First-principles data

compound & symmetry & method & remark & result & expt. \\
\hline
SnSi5 & P2/c & PET-OMat-S (machine-learned potential) & without LO-TO splitting & highest-frequency Γ mode without LO–TO splitting 483 1/cm & - \\
ZrW4Se10 & P-3m1 & r2SCAN & - & density of states within about 0.4 eV of the Fermi energy 0.419 states/eV per atom & - \\
AsS & Fm-3m & PET-OMat-S (machine-learned potential) & doubtful: it includes the strain energy of another functional's geometry & E_f 0.2 eV per atom & AsS (realgar (β)): formation enthalpy = -33.6 kJ/mol (298 K) \\
Ag2Au5 & R-3m & OFR2 & doubtful: it includes the strain energy of another functional's geometry & E_f 0.0 eV per atom & - \\